DFT results

At the DFT-r2SCAN level, orthorhombic In2CdGeN4 in Pmn21 shows a net moment of 0.00 μB/atom.